HSE06 hybrid DFT predicts that missing O atom near the interface of amorphous Y2O3 with amorphous SiO2 (0.7 Å into the amorphous Y2O3 from interface 1, total charge 0, reaction: the O vacancy + H2 → 2 H on its cations) (remark: one path at one site in one model; the H2 is bound to the site; not checked against measurements) has an E_a (forward) of 0.06 eV, an E_a,rev of 1.34 eV and a ΔE_rxn of -1.28 eV.
r²SCAN+rVV10//rev-vdW-DF2 predicts that the reaction AlH2(N(CH3)2)* → AlH2* + N(CH3)2* on Al/Cu-terminated η2-CuAl(001) (axes b < c < a) (remark: this method puts whole depositions too far uphill) has a ΔE_r (each adsorbed species calculated separately) of 0.63 eV.
PBE0-D3(BJ)/SMD//B3LYP-D4 predicts that the aqueous oxidation of the Si-C bond of Si(OSiH3)2(OH)-CH3 (a cluster model of a low-k organosilicate) by peracetic acid (3 extra explicit H2O, [etchant] = 1 M, multistep oxidation pathway) (remark: this method missed its lab check; the change with temperature is unreliable) has a per-bond log10 TST rate (rate in s⁻¹) for 1 M etchant at T = 80 °C of -9.4.
r²SCAN on r²SCAN+rVV10 geometries predicts that a surface Ir atom (bonded to H and 9 Ir, and to N of the adsorbate; 0.1 Å above the adsorbate-free surface's top heavy atom) beside the adsorbed product of the step NMe2* → MeN=CH2* + H* (earlier: NMe2 is adsorbed alone) on clean (111) surface of iridium (adsorbed at an areal density of 0.98/nm²) (remark: the product may have lower forms) has a ground-state QTAIM charge of Ir of 0.17 e and a final-state partial charge on Ir from Bader analysis, including the charge of the core hole of 0.01 e.
DD-PBE0 on HSE06 geometries predicts that a Mg–Si defect pair (Mg_Si–Si_C) in 4H-SiC (4H polytype, charge +1, spin 1/2, on the hexagonal site of Si and the quasi-cubic site of C, about Cs symmetry, nucleus: Si with 4 C at 1.88 to 1.89 Å, 5.0 Å from the atom with the most spin, mean of 2 alike) (remark: this charge is never the stable one; the isotropic part lacks core polarization) has an isotropic part of the ²⁹Si hyperfine tensor of -14.7 MHz and an axial spin-dipolar term b of the ²⁹Si A-tensor (A∥ = a_iso + 2b) of -2.43 MHz.
HSE06 on r²SCAN+rVV10 geometries gives planar-constrained hexagonal h-AlN with 8.33% of the cations replaced by Zn and 8.33% by Zr (film constrained in plane to the (0001) net of the wurtzite phase, equibiaxial strain -1%, alloy modeled by one Al40Zn4Zr4N48 SQS) (remark: not checked against measurements) an energy relative to the wurtzite film of 422.3 meV per formula unit.
LAK on r²SCAN geometries predicts that a Zn atom (neighbours O at 1.88, 1.90 and 1.96 Å; nearest metal Zn at 2.58 Å; 2.14 Å from the defect) with the most spin in its sphere at an O vacancy holding one H (charge 0; as H on metal; the missing O was bonded to 1 In and 3 Zn; nearest metals Zn at 1.6 Å, In at 2.1 Å, Zn at 2.1 Å, Zn at 2.1 Å and Zn at 3.1 Å) in amorphous In-Zn-O with In:Zn = 1:3 (remark: not checked against measurements; a learned potential made the glass; it may ionize in a larger cell; the isotropic part lacks core polarization; this form is never the stable one in HSE06) has a Fermi contact term a_iso for ⁶⁷Zn of 145 MHz, a smallest-magnitude principal value of the ⁶⁷Zn hyperfine tensor of 133 MHz, a zinc-67 principal hyperfine parameter A of intermediate magnitude of 136 MHz and a ⁶⁷Zn HFC tensor principal value of greatest magnitude of 166 MHz.
r2SCAN meta-GGA predicts that Al on Si's site near Si on Ni's site in NiSi2 (Fm-3m, cubic) (remark: the real crystal may never be dilute in its defects) has a relaxation volume V_rel calculated with a supercell of 192 lattice sites of 11.1 Å³, a separation between the defect atom and its nearest Ni neighbour of 2.39 Å and a Bader charge on the Al point-defect atom of 2.15 e.
r²SCAN on HSE06 geometries predicts that Os on Al's site in wurtzite AlN (P63mc) (charge -1, spin 1, about C3v symmetry, nucleus: N with 3 Al at 1.82 to 1.85 Å and 1 Os at 2.12 Å, 2.12 Å from the atom with the most spin, mean of 3 alike) has a ¹⁴N nuclear quadrupole coupling constant of 1.36 MHz and a net spin within the atom's Voronoi cell of 0.124 electrons.
RPBE on r²SCAN geometries predicts that Cu diffusion by exchange with a vacancy in Al2Pt (Fm-3m, cubic) (substituting for Al, as a complex with a vacant Al site) (remark: not checked against measurements; activation energies built on it missed their lab check) has a migration energy for three-dimensional diffusion of 0.81 eV and a maximum saddle-point energy of the dopant-moving jumps, with the lowest dopant–vacancy pair as zero of 0.56 eV.
r²SCAN molecular dynamics predicts that a lattice Ga atom given an initial recoil energy in GaSb (F-43m, cubic) (144-atom simulation box at 0 K, one trajectory at recoil energy 15.7 eV, 4 bonded Sb neighbours, knock-on along [-1 -0.72 0.65] at 11° to the direction towards one of them, Sb atom 2.6 Å forward along the recoil axis and 0.5 Å off it) (remark: the pseudopotentials are a few % off in the closest collision) has an E_kin of the PKA at 57.52 fs of 0.93 eV, an E_kin of the PKA at 88.48 fs of 0.93 eV, an E_kin of the PKA at 134.47 fs of 0.54 eV, an E_kin of the PKA at 194.47 fs of 0.80 eV, an E_kin of the PKA at 292.17 fs of 1.12 eV and an E_kin of the PKA at 435.47 fs of 1.13 eV.
HSE06-D3(BJ)//r²SCAN+rVV10 predicts that the etch step (*N)3Si(OH) + H2O(g) → (*N)2Si(OH)2 + *NH (H2O breaking the Si-N back bond) on amorphous Si3N4 with 4.3 NH2 and 4.3 NH per nm² (at the Si that starts bonded to O at 1.65, N at 1.74, N at 1.75 and N at 1.77 Å, whose 1.77 Å bond breaks, 1.16 nm² cell) (remark: not checked against measurements; its edge-sharing tetrahedra may be unusually reactive; one patch of a glass that a learned potential made; one site of one small amorphous model; the surface is metastable, as it has a lower form) has a ΔE_rxn from isolated reactants to product of 0.71 eV.